We ran GGA-PBEsol on triclinic BaSrY<sub>2</sub>O<sub>5</sub> [P-1] (P-1 ordering, 100% unlike pairs) and found that its harmonic average of the effective mass of holes over crystal directions is 1.386 m_0 and its relative energy E<sub>rel</sub> (reference: Cm ordering) is -2.985 meV per atom.